Calculated properties

| Formula | Space group | System | Theory | Volume [Å³ per atom] |
|---|---|---|---|---|
| ordered Sc0.75In0.25N | P4/mmm, no. 123 | ε_[001] = +0.5%, uniaxial | DFT-PBEsol | 11.6 |